Simulation summary

DD-r2SCAN run on diamond cubic Si, substitutional Ag impurity (Ag_{Si}), total spin moment of 2 μB in the +1 charge state and 1 μB in the 0 charge state (remark: the spin is unsure; such barriers missed their lab check, and real ones can be far lower) finished: Marcus barrier height for electron trapping at the defect with charge +1 = 2.22 eV, non-radiative hole-capture barrier by Marcus theory, starting from charge state 0 = 0.11 eV
PBEsol ΔSCF on r2SCAN+rVV10 geometries run on O(2×2)/Ru(0001) surface with hcp-site O at 1/4 ML coverage, Cl atom (bonded to Mo; one of 2 alike) of intact adsorbed MoCl5, coverage 0.99 × 10¹⁴ cm⁻² (remark: not checked against measurements; at best metastable, as a reacted form is lower) finished: Cl 2p3/2 core-electron binding energy shift (ΔCEBE) relative to Cl bound to H in an isolated HCl molecule once the adsorbate-free substrate's work function is added = -4.82 eV
optB88-vdW//rev-vdW-DF2 run on Ta(CH3)Cl(ads) → Ta(CH3)(ads) + Cl(ads) on Al-terminated Al3Ta(110) (remark: this method puts whole depositions too far uphill) finished: ΔE_rxn (species adsorbed separately) = 0.66 eV
r2SCAN-D4/SMD//B3LYP-D4 run on H3O⁺-assisted hydrolytic Si–C bond rupture in aqueous medium (Si(OH)3-CH2SiH3 cluster for SiC or SiCO), 3 extra explicit H2O, [etchant] = 1 M, dissociative mechanism (remark: this method missed its lab check; probably too high, as the hydronium must stay beside the bond) finished: relative free energy of the product complex (PC) at 25 °C, with the sum of the isolated reactants set to zero = -44.1 kJ/mol
transition-state theory on HSE06-D3(BJ)//r2SCAN+rVV10 run on non-crystalline Si3N4 with 4.3 surface NH2 and 4.3 surface NH per square nanometer, tetrakis(dimethylamido)molybdenum adsorbed on a full inhibitor layer of acetic acid (bound by AcOH + NH2* → C2H3O2* + NH3; 4.3 per nm²), less one molecule per cell,, 1.16 nm² surface unit cell, gas-phase pressure of 10 Pa (remark: not checked against measurements; one patch of a glass that a learned potential made; the slab has a lower form; with estimated vibrations) finished: base-10 logarithm of the equilibrium fractional coverage of the intact adsorbate at 250 °C, without reactions = -7.4
transition-state theory on rev-vdW-DF2//r2SCAN+rVV10 run on a-SiO2 (4.1 OH/nm²), bis(cyclopentadienyl)dimethylhafnium adsorbed on a full inhibitor layer of trimethoxy(propyl)silane (bound by Si(nPr)(OMe)3 + H* → SiC5H13O2* + CH4O; 2.8 per nm²), less one molecule per cell,, 1.45 nm² surface unit cell, gas-phase pressure of 10 Pa (remark: not checked against measurements; one patch of a glass that a learned potential made; the slab has a lower form; with estimated vibrations) finished: base-10 logarithm of the equilibrium fractional coverage of the intact adsorbate at 250 °C, without reactions = -7.9
r2SCAN run on amorphous InGaZnO_x (In/Ga/Zn molar ratio 2/1/3), In atom (bonded to 6 O; 3.55 Å from the defect) at an O vacancy (charge 0; the missing O was bonded to 1 In and 2 Zn; nearest metals In at 1.2 Å, Zn at 2.3 Å, Zn at 2.4 Å, In at 3.0 Å and Zn at 3.1 Å) (remark: such values missed their lab check, which had only other elements; a learned potential made the glass; includes a lasting rearrangement of the glass) finished: ¹¹⁵In nuclear quadrupole coupling constant (C_Q) = -130 MHz, electric field gradient asymmetry parameter = 0.47
r2SCAN+rVV10//rev-vdW-DF2 run on SiHBr2(ads) → SiHBr(ads) + Br(ads) on Si-terminated Mo3Si(110) (remark: not checked against measurements) finished: ΔE_rxn (species adsorbed separately) = -0.18 eV
HSE06 on r2SCAN geometries run on amorphous InGaZnO4 cooled from the melt at 270 K/ps, O atom (bonded to 1 In and 2 Ga; to 2 In and 2 Ga without the defect; 3.89 Å from the defect) at an O vacancy holding one H (charge +1; as H on metal; the missing O was bonded to 1 In, 1 Ga and 2 Zn; nearest metals Ga at 1.9 Å, Zn at 2.4 Å, Zn at 2.5 Å, In at 2.8 Å and Ga at 3.3 Å) (remark: such values missed their lab check; a learned potential made the glass) finished: C_Q (e²qQ/h) of ¹⁷O = 4.85 MHz
r2SCAN+rVV10 run on isolated Ag adatom on one pseudomorphic Ag layer grown on Mo(110) (remark: the clean slab's structure differs between functionals; the added element's arrangement is assumed) finished: shortest distance to an Ag atom at the most stable adsorption site = 2.69 Å, height h at the preferred adsorption site, above the top atom of the clean surface = 2.04 Å, q_Bader at the most stable adsorption site = -0.01 e, magnitude of the Hirshfeld atomic spin population N↑ − N↓ of the adatom at the minimum-energy site = 0.00 μB
r2SCAN run on nitrogen incorporated in place of oxygen in an amorphous oxide of In, Ga and Zn in the atomic ratio 5:1:6, E_F = E_C, μ = ½E(N2) and ½E(O2), site with original d(O–Ga) = 1.83 Å, d(O–Zn) = 1.90 Å, d(O–In) = 2.20 Å (remark: a learned potential made the glass; not checked against measurements, and a related check on crystals missed; a single hole may be bound too weakly; one site in one model) finished: defect formation energy, q = 0 = 4.47 eV
PBEsol ΔSCF on r2SCAN+rVV10 geometries run on hydroxylated m-HfO2(-111) with terminal and bridging OH coverages of 2.3 and 2.3 nm⁻², N atom (bonded to 3 Si, and to Hf of the surface) of intact adsorbed trisilylamine, coverage 0.76 × 10¹⁴ cm⁻² (remark: not checked against measurements) finished: N 1s core-level shift with respect to N bound to 3 Si atoms in gaseous SiH3(NSi2H6) = -1.53 eV
RPBE run on rhombohedral Al2O3 (R-3c, No. 167), corundum structure, uniaxial compression along [2-1-10], all other stress components relaxed finished: compressive true stress σ_true at 11% compressive strain = 35.0 GPa, compressive true stress σ_true at 12% compressive strain = 34.2 GPa, compressive true stress σ_true at 14% compressive strain = 25.8 GPa
r2SCAN+rVV10 run on free-standing monolayer 1T-ZrS2 with two S vacancies, one in each face and as close as they can be, 46-atom supercell of the sheet (remark: the spin state depends on the k-mesh) finished: highest occupied level relative to vacuum = -5.22 eV, absolute LUMO level on the vacuum scale = -5.12 eV
LAK on r2SCAN geometries run on amorphous InGaZnO_x (In/Ga/Zn molar ratio 3/2/1), In atom (bonded to 6 O; 3.74 Å from the defect) at an O vacancy holding two H (charge 0; as two H on metals; the missing O was bonded to 2 In, 1 Ga and 1 Zn; nearest metals Zn at 1.9 Å, Ga at 2.1 Å, In at 2.5 Å, In at 3.1 Å and In at 3.6 Å) (remark: such values missed their lab check, which had only other elements; a learned potential made the glass) finished: ¹¹⁵In nuclear quadrupole coupling constant (C_Q) = 129 MHz
PBEsol + Landauer transport run on Cl substituting for Sc at the Σ11 (113)[1-10] symmetric tilt grain boundary in L12 Al3Sc, segregant areal density 1.81 nm^-2 (remark: the same calculation in r2SCAN missed its lab check on pure metals' clean boundaries; may not be converged) finished: segregation-induced change in GB specific resistance = 0.090 fΩ m², resistance-area product = 1.80 fΩ m², mean probability of electron backscattering at the interface = 50.9 %, Landauer conductance per unit area = 0.2825 ×10¹⁵ S/m²
rev-vdW-DF2 run on zinc-blende CoN (remark: not checked against measurements; has imaginary modes) finished: ΔH_f(298 K) from Co(s) and N2(g, 1 bar), harmonic approximation = -0.004 eV atom⁻¹
ωB97X-D3(BJ) run on reactant complex (RC) for TiCl4 + (CH3)2NNH2 → Ti(CH3N(CH3)NH)Cl3 + HCl (protolysis, gas phase), singlet state finished: r(H–Cl) for the bond made in the reaction = 2.57 Å, H-Cl Mayer bond order (bond formed by the reaction) = 0.04
PBEsol run on hydroxyl-covered monoclinic ZrO2(-111) with 4.5 bridged OH groups per nm², band of the bend of OH bonded to two Zr (the lower in wavenumber of 2 such; 2 modes per cell) at the reacting site after the step O-H* + HfCl4 → O-HfCl3* + HCl, 1.3 nm² per periodic cell (remark: not checked against measurements; the product may have lower forms) finished: out-of-plane IR intensity per cell = 38 km/mol
r2SCAN+rVV10 run on W adsorbed on free-standing single-layer 2H-WS2 finished: most stable charge state for E_F at midgap = 0.00 e
HSE06 ΔSCF on r2SCAN geometries run on amorphous InGaZnO_x (In/Ga/Zn molar ratio 1/1/4), Zn atom (neighbours O at 1.95, 1.97, 1.98 and 1.99 Å; nearest metal Zn at 2.85 Å), pristine structure from quench run 1 (remark: not checked against measurements; a learned potential made the glass) finished: ΔBE(Zn 2p) relative to the Zn mean in the defect-free film = -0.20 eV
optB88-vdW//rev-vdW-DF2 run on reaction 3 CoSi(s) + CoCp(CO)2(g) → 2 Co2Si(s) + SiO2(s) + 23/4 C(s) + 5/4 CH4(g) (remark: this method missed its lab check, putting depositions too far uphill) finished: electronic energy change of the reaction, ΔE = -7.50 eV, free energy of reaction, ΔG_r, at 200 °C and a partial pressure of 1 bar for each gas = -7.05 eV, free energy of reaction, ΔG_r, at 300 °C and a partial pressure of 1 bar for each gas = -6.96 eV, free energy of reaction, ΔG_r, at 400 °C and a partial pressure of 1 bar for each gas = -6.86 eV
transition-state theory on rev-vdW-DF2//r2SCAN+rVV10 run on Cu2O(100) with 5.6 bridging OH/nm² (model of native copper oxide), reaction O-[C6H11]* + HfCl4 → O-HfCl3* + [C6H11]Cl at a full inhibitor layer of 3-hexyne (bound by hexyne + H* → C6H11*; 2.8 per nm²), less one molecule per cell,, 1.43 nm² surface unit cell, gas-phase pressure of 10 Pa (remark: not checked against measurements; a higher saddle may lie on the way; a surface atom is drawn up, over an unknown barrier; an unconfirmed saddle; other bonds change too; with estimated vibrations) finished: log₁₀ of the net reaction rate per surface site (s⁻¹) at 150 °C, side reactions ignored = -27.4, log₁₀ of the net reaction rate per surface site (s⁻¹) at 250 °C, side reactions ignored = -22.2, log₁₀ of the net reaction rate per surface site (s⁻¹) at 350 °C, side reactions ignored = -18.6
rev-vdW-DF2//r2SCAN+rVV10 run on OH-terminated a-WO3 (4.1 OH/nm²) as a model for tungsten native oxide, reaction OH* + EtOH → OEt* + H2O (EtOH = ethanol), in-plane cell area 1.46 nm² (remark: r2SCAN+rVV10 missed its lab check on barriers; one patch of a glass that a learned potential made) finished: E_TS − E_IS, with the adsorbed state as initial state (IS) = 1.37 eV, E_TS − E(separated reactants) = 0.49 eV
r2SCAN run on cadmium-doped ZrO2, monoclinic P21/c polymorph, 3.12% cation-site substitution, 1.56% of O sites vacant as compensation, zero stress, one Zr31CdO63 special quasirandom structure (SQS) (remark: not checked against measurements) finished: shortest cell edge in the pseudocubic setting = 5.161 Å, median of the three pseudocubic lattice parameters = 5.227 Å, pseudocubic long-axis length = 5.338 Å
HSE06 run on O vacancy with 2 added Cl atoms near the amorphous Al2O3/amorphous InGaZnO4 interface, distance from interface 1 into the amorphous Al2O3: 0.6 Å (remark: one site in one model; a metastable level; the glass itself may hold the carrier; this method missed its lab check) finished: thermodynamic transition level ε(+1/0) relative to the valence band maximum of amorphous InGaZnO4 = 0.57 eV
r2SCAN-D4/SMD//B3LYP-D4 run on the aqueous cleavage of the Si-N bond of Si(NH2)3-NHSiH3 (a cluster model of silicon nitride) by HF2⁻, 3 further explicit waters, etchant at 1 mol/L, associative path (remark: this method missed its lab check; probably overstates the barrier, as another protonated group would leave first; ωB97M-V's Si-N barriers are far below those from measured etch rates) finished: effective activation Gibbs energy at 25 °C (maximum rise above the lowest preceding minimum, reactants included) = 57.1 kJ/mol, log10 of the reaction rate per bond in 1/s from the Eyring equation at 25 °C with 1 M etchant = 2.8
r2SCAN run on a-In2O3, In atom (bonded to 5 O; 3.76 Å from the defect) at an O vacancy holding two H (charge +2; as one H on metal and a hydroxyl; the missing O was bonded to 4 In; nearest metals In at 2.1 Å, In at 2.5 Å, In at 2.8 Å, In at 2.9 Å and In at 3.5 Å) (remark: such values missed their lab check, which had only other elements; a learned potential made the glass) finished: ¹¹⁵In nuclear quadrupole coupling constant (C_Q) = 191 MHz, electric field gradient asymmetry parameter = 0.68
harmonic transition-state theory on rev-vdW-DF2 run on elementary step Rh(CH2CHCHCH2)* + * → Rh(CH2CHCCH2)* + H* on Rh(111) (remark: this method missed its lab check on barriers) finished: 200 °C forward rate constant, log10(k/s⁻¹) = 7.8, 300 °C forward rate constant, log10(k/s⁻¹) = 8.6, 400 °C forward rate constant, log10(k/s⁻¹) = 9.2, log10 of the reverse reaction rate per site in s⁻¹ at unit coverages and 300 °C = 6.5
LAK + Landauer transport run on Cl at 12.1 atoms per nm² sandwiched by CsCl-type NiAl(110) on either side, lower layer first, close-packed rows parallel (remark: the same calculation in r2SCAN missed its lab check on sharp joins of pure metals; an idealized interface; a lower structure may exist) finished: resistance-area product = 83.6 fΩ m², mean probability of electron backscattering at the interface = 98.8 %, Landauer conductance per unit area = 0.01183 ×10¹⁵ S/m²
scalar-relativistic ωB97M-V run on pair of neutral Y and Sn atoms in vacuum, different orbitals for different spins, lowest state found (remark: unlike r2SCAN's) finished: N↑ − N↓ at 2.6 Å separation = 3
HSE06 run on O vacancy close to the GaN(0001)/Al2O3 interface, GaN(000-1)/a-Al2O3, N face, interface 2, 3.8 Å into a-Al2O3, site coordinated by 4 Al (remark: one site in one model; a metastable level; the glass itself may hold the carrier; this method missed its lab check; includes rebonding) finished: vertical transition level relative to the valence band maximum of GaN, q = 0 → +1 = 1.55 eV, E_relax after vertical transition (0 → +1) = 1.61 eV, ΔQ (+1/0) = 4.1 amu^½ Å